Calculated properties

## ZrNb<sub>3</sub>V<sub>8</sub> in P3m1, No. 156, Fe substituting for vanadium (Fe<sub>V</sub>) (site 2 of 4), 1 in every 24 substituted
GGA-PBEsol results
density of states within about 0.4 eV of the Fermi level: 1.095 states/eV per atom

## In<sub>5</sub>GaP<sub>2</sub>Sb<sub>4</sub> in P1, No. 1, Cd substituting for In (CdIn) (site 3 of 5), 1 in every 10 substituted
HSE06 hybrid DFT results
density of states within about 0.4 eV of the Fermi level: 0.151 states/eV per atom

## K3Ta2PbO9 in P-3m1, Rb substituting for K (site 1 of 2), 1 in 6
r2SCAN-L results
density of states within about 0.4 eV of the Fermi level: 0.479 states/eV per atom

## Mg<sub>6</sub>FeO<sub>8</sub> in Fm-3m, No. 225, F substituting for O (FO) (5-fold site), 1 in every 16 substituted
GGA-PBEsol results
density of states within about 0.4 eV of the Fermi level: 0.252 states/eV per atom
spin polarisation near the Fermi level: -95.70 %
net spin moment of the cell: 5 μB
largest spin moment on one atom: 2.648 μB